First-principles data

Crystal & Space group & System & Functional & Remark & Result \\
\hline
alpha-Al$_{2}$O$_{3}$ & R$\bar{3}$c, #167 & hydrogen interstitial neighboring a vacant aluminum site, charge -1, spin 1/2, about C1 symmetry, nucleus: Al with 6 O at 1.82 to 1.98 Å, 1.93 Å from the atom with the most spin & DFT-HSE06 & - & ²⁷Al C$_{Q}$ 3.15 MHz; η 0.64; spin density integrated over the atom's Voronoi cell -0.006 electrons; s-projected spin magnetization within the atom's PAW sphere -0.003 electrons; p-projected spin magnetization within the atom's PAW sphere -0.004 electrons; d-projected spin magnetization within the atom's PAW sphere -0.001 electrons \\
wurtzite AlN & - & vacant aluminum site neighboring carbon on the nitrogen site, charge -1, spin 1/2, about Cs symmetry, nucleus: Al with 4 N at 1.86 to 1.89 Å, 1.89 Å from the atom with the most spin & r2SCAN on HSE06 geometries & this charge is never the stable one & ²⁷Al C$_{Q}$ -4.20 MHz; spin density integrated over the atom's Voronoi cell 0.001 electrons \\